With r²SCAN+rVV10, we obtain for Sn5SiC2 in R3m an enthalpy of formation of 0.60 eV per atom.
With HSE, we obtain for YLiAu4 in R3m (remark: doubtful: it includes the strain energy of another functional's geometry) an enthalpy of formation of -0.61 eV per atom.
Calculations on NaLi5TePo2 in Imm2 with PET-MAD-S 1.6 (machine-learned potential) yield an enthalpy of formation of -1.05 eV per atom.
With r²SCAN+rVV10, we obtain for Co₃Fe₂Ge in No. 164 an enthalpy of formation of -0.23 eV per atom.